Computed values

Within LAK, TiPdZn2 [Fm-3m] (+2.4% uniaxial strain along [110], other dimensions held) is found to have a N(E) within ~0.2 eV of E_F of 0.472 states/eV per atom and a Fermi-surface average of v_F of 3.211 10⁵ m/s.